{"compound": "gaseous ZnBr⁺", "system": "singlet, cation of: zinc monobromide", "method": "ωB97X-D3(BJ)", "d(Zn–Br) [Å]": 2.183}
{"compound": "post-reactive complex for TiBr₄ + Zn(C₂H₅)₂ → Ti(C₂H₅)Br₃ + Zn(C₂H₅)Br (ligand exchange, gas phase)", "system": "singlet", "method": "ωB97X-D3(BJ)", "Zn-Br internuclear distance for the bond formed in going from reactants to products [Å]": 2.42, "Mayer bond order of the Zn–Br bond formed in the reaction": 0.57}